| crystal | system | theory | remark | result |
|---|---|---|---|---|
| the reaction H2* → 2 H* on Ru(10-15) precovered with 1.8 dmpd per nm² | 1.69 nm² cell, dmpd: 2,4-dimethylpentadienyl | r²SCAN+rVV10//rev-vdW-DF2 | not checked against measurements; an adsorbed state may be short-lived; it may split as it lands | reaction energy at infinite separation of the adsorbed species -0.85 eV |
| reaction AlH(CH3)2* → Al(CH3)2* + H* on Al-terminated γ-TiAl(110) precovered with 4.4 N(CH3)2 per nm² | 1.37 nm² surface supercell | rev-vdW-DF2 | this method puts whole depositions too far uphill; the layer rearranges into a higher form than its reference, and a lower one may exist; an adsorbed state may be short-lived | reaction energy at infinite separation of the adsorbed species -0.95 eV |
| loss of one H from BHOC(CF₃)(CHC(CF₃)(O))* to form BOC(CF₃)(CHC(CF₃)(O))* and H* on rhodium (100) | - | r²SCAN+rVV10//rev-vdW-DF2 | not checked against measurements | reaction energy at infinite separation of the adsorbed species -0.84 eV |
| Ti(CH₃)Cl₃(a) + H(a) → TiCl₃(a) + CH₄(a) on Al₃Ti(110) (Al-terminated) | - | optB88-vdW//rev-vdW-DF2 | this method puts whole depositions too far uphill | reaction energy at infinite separation of the adsorbed species -0.13 eV |
| reaction Al(N(CH3)2)2Cl* → Al(N(CH3)2)2* + Cl* on Al/Cu-terminated θ-CuAl2(101) | - | optB88-vdW//rev-vdW-DF2 | this method puts whole depositions too far uphill | reaction energy at infinite separation of the adsorbed species 0.60 eV |
| HBr* → Br* + H* on Al₃Sc(111) (Al/Sc-terminated) with 8.6 Br/nm² preadsorbed | 1.16 nm² surface supercell | rev-vdW-DF2 | not checked against measurements | reaction energy at infinite separation of the adsorbed species -0.56 eV |
| reaction Al(N(CH3)2)(EtCp)* → Al(N(CH3)2)* + (EtCp)* on Al-terminated Ni2Al3(10-11) | - | RPBE//rev-vdW-DF2 | this method puts whole depositions too far uphill | reaction energy at infinite separation of the adsorbed species -0.26 eV |
| (100)-oriented LiF surface | ligand transfer F* + SiCl(CH3)3 → Cl* + SiF(CH3)3, which hands Cl to a top Li atom (originally bonded to 5 F), surface unit cell of 1.18 nm² | ωB97M-V//r²SCAN+rVV10 | not checked against measurements; the product has a lower form | net reaction energy including product desorption, relative to the separated reactants 1.53 eV; desorption energy of the volatile product 1.10 eV |
| elementary step CH₂CHCH₂(ads) → CH₂CHCH(ads) + H(ads) on SiCl-precovered (5.7 nm⁻²) δ-Ni₂Si(100) with Ni termination, indexed in the b < a < c setting | 1.05 nm² surface supercell | r²SCAN+rVV10//rev-vdW-DF2 | not checked against measurements; the layer rearranges into a higher form than its reference, and a lower one may exist | reaction energy at infinite separation of the adsorbed species 0.44 eV |
| clean bixbyite In₂O₃(111) | ligand transfer O* + CF4 → O-CF3* + F*, which hands F to a top In atom (originally bonded to 5 O), surface unit cell of 1.78 nm² | ωB97M-V//r²SCAN+rVV10 | not checked against measurements; the ligand ends on another atom | reaction energy from the separated reactants to the product -2.05 eV |
| SiH₃Br* → SiH₃* + Br* on the Si/Ti-terminated C54-TiSi₂(131) surface (lattice parameters a < b < c) | - | optB88-vdW//rev-vdW-DF2 | not checked against measurements | reaction energy at infinite separation of the adsorbed species -1.11 eV |
| reaction Ir(hfac)(CO)2* + O* → Ir(hfac)(CO)* + CO2* on Ir(100) | hfac: hexafluoroacetylacetonate | rev-vdW-DF2 | this method puts whole depositions too far uphill; a bond is so stretched that an adsorbate may be little more than its pieces | reaction energy at infinite separation of the adsorbed species 0.03 eV |
| surface step Si₃H₈(ads) → SiH₃SiH₂(ads) + SiH₃(ads) on Co/Si-terminated CoSi(100) with a preadsorbed CH₂CHCH₂ coverage of 3.4 nm⁻² | 1.17 nm² surface supercell | rev-vdW-DF2 | not checked against measurements; the layer rearranges into a higher form than its reference, and a lower one may exist; it may split as it lands | reaction energy at infinite separation of the adsorbed species -0.67 eV |
| CH₂CHCH₂(ads) → CH₂CCH₂(ads) + H(ads) on NiSi₂(111) (Si termination, Si precoverage 2.6 nm⁻²) | 1.15 nm² surface supercell | RPBE//rev-vdW-DF2 | not checked against measurements; the surface itself rearranges | reaction energy at infinite separation of the adsorbed species -0.10 eV |
| reaction MoBr* + H* → Mo* + HBr* on Mo/Si-terminated tetragonal MoSi2(110) | - | rev-vdW-DF2 | this method puts whole depositions too far uphill | reaction energy at infinite separation of the adsorbed species 1.86 eV |
| SnO₂ (amorphous) | reaction Sn-O + NH3 → Sn-NH2 + H-O of one molecule with one Sn-O bond, for one 2.05 Å Sn–O bond chosen for its low-energy transition state, attacked Sn coordinated by 5 O, leaving O by 3 Sn, Sn–O–Sn angles 106° and 126° to that bond | rev-vdW-DF2 on r²SCAN+rVV10 geometries | the same calculation in r2SCAN+rVV10 missed its lab check on reaction energies; a learned potential made the glass; other bonds change too; the search is unsure in glasses with a metal; the attacked bond doesn't fully break | reaction energy relative to the gas-phase molecule and the pristine glass (negative = exothermic) 0.18 eV |
| H-covered InN(000-1) | reaction H* + H* → H2(g) (recombinative desorption) at two neighbouring top atoms (N-H and N-H), H on three top atoms in four, 1.30 nm² cell | RPBE//r²SCAN+rVV10 | not checked against measurements; its electronic state is in doubt | energy change of reaction up to the adsorbed products 4.52 eV; desorption energy of the gas-phase product -0.03 eV |
| reaction SiH4* → SiH3* + H* on Si-terminated IrSi(011) (axes b < a < c) precovered with 4.4 PF3 per nm² | 1.57 nm² surface supercell | RPBE//rev-vdW-DF2 | not checked against measurements; an adsorbed state may be short-lived | reaction energy at infinite separation of the adsorbed species 0.04 eV |
| reaction Hf(cyclo[CCHCHCHCH])CpCl* → HfCpCl* + cyclo[CCHCHCHCH]* on Hf/N-terminated HfN(100) | - | r²SCAN+rVV10//rev-vdW-DF2 | this method puts whole depositions too far uphill | reaction energy at infinite separation of the adsorbed species 0.67 eV |
| the reaction Si2H6* → 2 SiH3* on Ni/Si-terminated NiSi(111) precovered with 1.9 (Cp) per nm² | 1.54 nm² cell | RPBE//rev-vdW-DF2 | not checked against measurements | reaction energy at infinite separation of the adsorbed species -1.46 eV |
| Ge monolayer on Si(001)-(2×1), bare except at the reaction site | reaction Si2H5* → SiH2* + SiH3* (decomposition of an adsorbed fragment; the group's SiH3 moves to a surface Ge atom that is three or more bonds from its site, and its Si atom bonds to a surface Ge atom that is two bonds from its site) at the two atoms of one dimer (Ge-Si2H5 and Ge-H), surface cell area 2.36 nm² | rev-vdW-DF2//r²SCAN+rVV10 | not checked against measurements; the reference surface relaxed to a lower form | reaction energy for forming the product at the most favourable site found -0.30 eV |
| reaction cyclo[CH2CH2CH2CH2CH]* → cyclo[CH2CH2CH2CHCH]* + H* on Mo/N-terminated β-Mo2N(001) | - | rev-vdW-DF2 | not checked against measurements | reaction energy at infinite separation of the adsorbed species -0.41 eV |
| diamond(100)(2×1) with each dimer atom capped by one H | etch step (*C)2(*CH)CH + F(g) → (*C)2(*CH)C• + HF(g) (F• taking H), surface unit cell of 1.01 nm² | ωB97M-V//r²SCAN+rVV10 | not checked against measurements | net reaction energy including product desorption, relative to the separated reactants -1.22 eV |
| CH₂CHCHO(a) → CH₂CHCO(a) + H(a) on the Ni(111) facet | - | RPBE//rev-vdW-DF2 | not checked against measurements | reaction energy at infinite separation of the adsorbed species 0.06 eV |